DFT results

When intermediate IM2 in the attack of HF on WO₂(OH)-OWO₂OH (a molecular model of WO₃) leading to W–O cleavage in water (6 further explicit waters, etchant at 1 mol/L, a path on which the metal first binds the new group; at this point: with the bond whole and a new group other than water on the metal) is calculated with B3LYP-D4/C-PCM, the W-O bond distance (bond to the leaving group) is 2.282 Å, the length of the new W-F bond is 1.941 Å and the entering group–reaction centre–leaving group bond angle is 75 degrees.

We ran ωB97X-D3(BJ) on gaseous WO2(NEt2)2⁻ (doublet, anion of: bis(diethylamido)dioxotungsten) and found that its W–O interatomic distance (central atom to ligand) is 1.754 Å, its smallest tungsten–nitrogen internuclear separation (central atom to ligand) is 2.021 Å, its longest centre–ligand distance r_max(W–N) is 2.041 Å, its bond angle ∠(N–W–N) is 89 degrees, its smallest N–W–O valence angle is 109 degrees and its largest N–W–O bond angle is 115 degrees.

When the second transition state in the aqueous cleavage of the W-O bond of WO2(OH)-OWO2OH (a cluster model of WO3) by HF (3 further explicit waters, etchant at 1 mol/L, a path on which the metal first binds the new group; at this point: H transfer) is calculated with B3LYP-D4/C-PCM, the W-O bond distance (bond to the leaving group) is 1.904 Å and the unsigned wavenumber of the imaginary mode is 643 cm⁻¹.